DFT results

Within DD-r²SCAN, Pt on the Ga site (PtGa) in CuAu-type InGaAs2 (net spin 1 μB at charge 0 and 0 μB at charge -1) is found to have a charge-state transition level (0/1−) referenced to the VBM of 0.55 eV and a charge-state transition level (0/1−) under the CBM of 0.10 eV.
Within LAK on r²SCAN geometries, an In atom (bonded to 5 O; 2.36 Å from the defect) at an O vacancy holding one H (charge +1; as H on metal; the missing O was bonded to 2 In and 1 Ga; nearest metals Ga at 1.8 Å, In at 2.3 Å, In at 2.4 Å, Ga at 3.3 Å and Zn at 3.4 Å) in a-InGaZnO4 (low density, 4.75 g/cc) (remark: such values missed their lab check, which had only other elements; a learned potential made the glass) is found to have a C_Q(¹¹⁵In) of -209 MHz.